Computed values

With rev-vdW-DF2, we obtain for ZnBr2 (CdI2 type) on SnS2 as a parallel bilayer in the laterally shifted AbC BcA stacking (stacking listed bottom to top, anions in uppercase, layers strained to a common in-plane lattice constant) (remark: not checked against measurements) an electrostatic potential of the top vacuum region relative to the bottom one of 102.6 mV, an interlayer shear mode (SM) frequency for rigid layers of 14.5 1/cm and an interlayer breathing mode frequency in the rigid-layer approximation of 30.3 1/cm.
With HSE06, we obtain for Be on Ga's site next to Cl on O's site in β-Ga2O3 in C2/m (charge +1, spin 1/2, on the Ga site with 4 O at a mean 1.84 Å and the O site with 3 Ga at a mean 1.91 Å, about C1 symmetry) a combined contribution of all beryllium atoms to the net spin magnetisation of -0.01 electrons, a combined contribution of all chlorine atoms to the net spin magnetisation of 0.02 electrons, a combined contribution of all gallium atoms to the net spin magnetisation of -0.02 electrons and a combined contribution of all oxygen atoms to the net spin magnetisation of 1.01 electrons.
Calculations on vacancy-mediated tin diffusion in AlOs in Pm-3m (on the Al sublattice, in a pair with one Al vacancy) with PBEsol on r2SCAN geometries (remark: the same calculation in r2SCAN missed its lab check; an upper bound) yield an Ea for diffusion at constant cv of 3.62 eV.
Calculations on a shorted capacitor of tetragonal (P4mm) PbZr0.5Ti0.5O3 (001) between Ni-ended NiAl(001) electrodes (16 cation planes thick, ending in (Zr,Ti)O2 below and PbO above, ordered alloy, CsCl-type NiAl strained to fit the film, abrupt single-domain model) with RPBE on r2SCAN+rVV10 geometries (remark: not checked against measurements; carriers spilled into the film in r2SCAN+rVV10, so barriers and fields reflect a pinned band edge, not the interface; such voltages were far off in lab checks, mostly with the wrong sign) yield a built-in potential Vbi (n-type Schottky barrier at the top electrode minus that at the bottom, at D = 0) of 0.62 V.
Calculations on CO on chlorinated α-Al2O3(0001) (5.1 nm⁻² terminal Cl, 5.1 nm⁻² bridging OH) (adsorbed as the whole molecule, 0.73 per square nanometre) with HSE06-D3//r2SCAN+rVV10 (remark: not checked against measurements) yield an adsorption energy (negative if bound) of -0.27 eV.
With LDA on r2SCAN+rVV10 geometries, we obtain for a wurtzite Al0.86B0.14N(0001) capacitor with shorted MoSi2(110) electrodes (8 cation planes thick, ordered alloy with zigzag chains of the rarer cation, tetragonal MoSi2 strained to fit the film, abrupt single-domain model) (remark: the same calculation in r2SCAN+rVV10 missed its lab check; an electrode reconstructed; includes any change in the interface's bonding) a change in electron Schottky barrier height on polarization reversal (P away from minus toward the electrode) of 0.35 eV.
With HSE06 on r2SCAN geometries, we obtain for an In atom (bonded to 5 O at 2.07 to 2.39 Å) in amorphous mixed oxide of indium, gallium and zinc in the atomic proportions 1:2:1 (pristine structure from quench run 6) (remark: such values missed their lab check, which had only other elements; a learned potential made the glass) a ¹¹⁵In quadrupolar coupling constant C_Q of 194 MHz.
With LAK on r2SCAN geometries, we obtain for an In atom (bonded to 6 O; 3.17 Å from the defect) at interstitial H (charge +1; as a hydroxyl; nearest metals Zn at 2.5 Å, Zn at 2.5 Å, In at 2.7 Å, In at 3.0 Å and In at 3.0 Å) in amorphous In-Zn-O with In:Zn = 1:1 (remark: such values missed their lab check, which had only other elements; a learned potential made the glass) a ¹¹⁵In quadrupolar coupling constant C_Q of -224 MHz.